When trigonal ZnSiN2 in P3m1 is calculated with vdW-DF-cx, the lowest q = 0 optical phonon frequency ν_opt (minus sign if imaginary) is 168.8 cm^-1.
We ran DFT-PBEsol on rhombohedral Al2PAs in R3m and found that its lowest q = 0 optical phonon frequency ν_opt (minus sign if imaginary) is 85.16 cm^-1, its relative permittivity εr (electronic contribution, averaged over directions) is 8.905, its isotropically averaged refractive index n(λ → ∞) is 2.984 and its birefringence (ne − no) is -0.002.
When orthorhombic Ba2ScNbO6 in Pmm2 is calculated with DFT-PBEsol, the lowest q = 0 optical phonon frequency ν_opt (minus sign if imaginary) is -140.8 cm^-1.
When trigonal CuScNF in P3m1 is calculated with PET-MAD-S 1.6 (machine-learned potential), the lowest q = 0 optical phonon frequency ν_opt (minus sign if imaginary) is -122.9 cm^-1.
When cubic AuMnSb in F-43m is calculated with DFT-r2SCAN (remark: not the ground state), the lowest q = 0 optical phonon frequency ν_opt (minus sign if imaginary) is 122.4 cm^-1.
We ran DFT-PBEsol on cinnabar HgTe in P3121 (at 1 gigapascals) and found that its lowest q = 0 optical phonon frequency ν_opt (minus sign if imaginary) is 24.68 cm^-1.
When tetragonal Cu2GaAlTe4 in I-4 is calculated with PET-OMat-S+D3(BJ) (machine-learned potential), the lowest q = 0 optical phonon frequency ν_opt (minus sign if imaginary) is 49.75 cm^-1.
We ran PET-OMat-S (machine-learned potential) on tetragonal GeSi3 in P-4m2 ((001) in-plane biaxial strain of -4.5%, no out-of-plane cell relaxation) and found that its lowest q = 0 optical phonon frequency ν_opt (minus sign if imaginary) is 106.7 cm^-1.
When hexagonal WTiS2Te2 in P-6m2 is calculated with rVV10, the lowest q = 0 optical phonon frequency ν_opt (minus sign if imaginary) is 20.46 cm^-1.
When trigonal GaAlAsSb in P3m1 is calculated with DFT-PBEsol, the lowest q = 0 optical phonon frequency ν_opt (minus sign if imaginary) is 46.12 cm^-1.
When beta-tin Si in I41/amd (+1% biaxial strain in the (001) plane) is calculated with DFT-PBEsol, the lowest q = 0 optical phonon frequency ν_opt (minus sign if imaginary) is 119.8 cm^-1.
We ran rev-vdW-DF2 on CdI2-type HfSe2 (under biaxial strain of -3% in the (0001) plane) and found that its lowest q = 0 optical phonon frequency ν_opt (minus sign if imaginary) is 94.83 cm^-1.
When 4H-Ge in P63/mmc (+3.38% shear strain between [1-100] and [0001]) is calculated with Tersoff (force field), the lowest q = 0 optical phonon frequency ν_opt (minus sign if imaginary) is 74.06 cm^-1.
We ran PET-OMAD-S (machine-learned potential) on rhombohedral LiInCl4 in R-3m (at 4 gigapascals) and found that its lowest q = 0 optical phonon frequency ν_opt (minus sign if imaginary) is -77.26 cm^-1.
When LiAgIn2Se4 in I-4 is calculated with DFT-PBEsol, the lowest q = 0 optical phonon frequency ν_opt (minus sign if imaginary) is 38.44 cm^-1.
When CaF2-type PtAl2 is calculated with WC, the lowest q = 0 optical phonon frequency ν_opt (minus sign if imaginary) is 237.5 cm^-1.